{"compound": "MgZn2P2", "system": "(11-20) thin film, around 8 Å in thickness, indices relative to the ordered structure's axes, outermost Zn exchanged for Cd", "method": "HISS+SOC", "CBM depth below vacuum [eV]": 3.5}
{"compound": "(010)-oriented InBiS2 surface", "space_group": "#11", "system": "11.1 Å thick film", "method": "HSE06", "CBM depth below vacuum [eV]": 4.5}
{"compound": "MnSn2O2Cl2", "system": "S(Cl) in a sheet, 1 of 10 replaced", "method": "HSE12", "remark": "not the ground state", "CBM depth below vacuum [eV]": 5.1}
{"compound": "(100)-oriented SrCaGe surface", "space_group": "#129", "system": "22.0 Å thick film", "method": "TASK", "CBM depth below vacuum [eV]": 1.3}
{"compound": "Mg2SeI2", "system": "neutral V(Se) in a sheet, supercell of 35 atoms", "method": "PBEsol", "CBM depth below vacuum [eV]": 3.4}
{"compound": "(100)-oriented Pb5SSe2Te2 surface", "space_group": "#107", "system": "9.3 Å thick film", "method": "HSE06", "CBM depth below vacuum [eV]": 3.6}
{"compound": "(11-20)-oriented ordered Hg0.5Mg0.5Te surface", "space_group": "#160", "system": "4.6 Å thick film", "method": "PBEsol", "CBM depth below vacuum [eV]": 3.5}
{"compound": "ScAlN2", "system": "(001) film, about 8 Å thick ({100} on the underlying cubic axes), with In for the outermost Sc", "method": "PBEsol", "CBM depth below vacuum [eV]": 2.5}
{"compound": "(100)-oriented K3NiO2 surface", "space_group": "#136", "system": "9.0 Å thick film", "method": "r2SCAN+rVV10", "CBM depth below vacuum [eV]": 1.7}
{"compound": "(11-20)-oriented KCd2Zn2As3 surface", "space_group": "#166", "system": "8.4 Å thick film", "method": "HSE06", "CBM depth below vacuum [eV]": 3.2}
{"compound": "Fe2O3", "system": "(100) thin film, thickness ~10 Å, V replacing the outermost Fe atoms", "method": "r2SCAN", "remark": "doubtful", "CBM depth below vacuum [eV]": 4.7}
{"compound": "(110)-oriented ZnBr2 surface", "space_group": "#122", "system": "6.1 Å thick film", "method": "PBEsol", "CBM depth below vacuum [eV]": 3.7}
{"compound": "(11-20)-oriented Sr2YSbO6 surface", "space_group": "#148", "system": "8.8 Å thick film", "method": "HISS", "CBM depth below vacuum [eV]": 2.5}
{"compound": "MgCd3S3Se", "space_group": "Cm", "system": "(010) surface, 4.1 Å film", "method": "HSE06", "CBM depth below vacuum [eV]": 3.4}
{"compound": "Cd4HgS4Se", "space_group": "Imm2", "system": "(100) surface, 8.3 Å film", "method": "optB88-vdW", "CBM depth below vacuum [eV]": 4.6}
{"compound": "(11-20)-oriented MgZn4S4Te surface", "space_group": "#160", "system": "3.9 Å thick film", "method": "HSE06", "CBM depth below vacuum [eV]": 2.7}
{"compound": "(100)-oriented MgZn2SSe2 surface", "space_group": "#119", "system": "7.9 Å thick film", "method": "HSE06", "CBM depth below vacuum [eV]": 3.3}
{"compound": "MoSeTe", "space_group": "#58", "system": "isolated sheet, N = 2 layers", "method": "r2SCAN+D3(BJ)", "CBM depth below vacuum [eV]": 3.9}
{"compound": "GaAl4P2As3", "space_group": "Imm2", "system": "(100) surface, 5.9 Å film", "method": "HSE06", "CBM depth below vacuum [eV]": 4.9}
{"compound": "(110)-oriented ordered Cd0.5Hg0.5Te surface", "space_group": "#122", "system": "6.9 Å thick film", "method": "HSE06", "CBM depth below vacuum [eV]": 3.7}
{"compound": "(11-20)-oriented TlCdCrCl6 surface", "space_group": "#149", "system": "6.5 Å thick film", "method": "HSE12", "CBM depth below vacuum [eV]": 4.8}
{"compound": "(100)-oriented YSc2N3 surface", "space_group": "#11", "system": "16.9 Å thick film", "method": "HSE06", "CBM depth below vacuum [eV]": 2.5}
{"compound": "(11-20)-oriented CdZn4S2Te3 surface", "space_group": "#160", "system": "8.3 Å thick film", "method": "MS1", "CBM depth below vacuum [eV]": 3.6}
{"compound": "(100)-oriented Na2PdSe2 surface", "space_group": "#36", "system": "7.4 Å thick film", "method": "PBEsol", "CBM depth below vacuum [eV]": 3.4}
{"compound": "(100)-oriented CaWO4 surface", "space_group": "#141", "system": "7.4 Å thick film", "method": "TASK", "CBM depth below vacuum [eV]": 2.1}
{"compound": "(100)-oriented SnSi2Ge3 surface", "space_group": "#12", "system": "H-capped slab of thickness 17.2 Å", "method": "HSE06", "CBM depth below vacuum [eV]": 3.6}
{"compound": "CuAsSe2", "system": "(100) film, about 8 Å thick (on the ordered crystal's own axes), with Bi for the outermost As", "method": "HISS", "CBM depth below vacuum [eV]": 3.9}
{"compound": "(110)-oriented SrAg2Te2 surface", "space_group": "#15", "system": "9.7 Å thick film", "method": "PBEsol", "CBM depth below vacuum [eV]": 3.5}
{"compound": "Co2P2O7", "space_group": "C2/m", "system": "(110) surface, 5.0 Å film", "method": "HSE12", "CBM depth below vacuum [eV]": 3.0}
{"compound": "Ge6SnSe8", "space_group": "#148", "system": "isolated sheet, N = 2 layers", "method": "r2SCAN+rVV10", "CBM depth below vacuum [eV]": 4.8}
{"compound": "ZrTiSnS6", "system": "isolated sheet", "method": "HSEsol", "CBM depth below vacuum [eV]": 5.8}
{"compound": "BeZnTe2", "space_group": "Pna21", "system": "(010) surface, 16.5 Å film", "method": "r2SCAN", "CBM depth below vacuum [eV]": 3.1}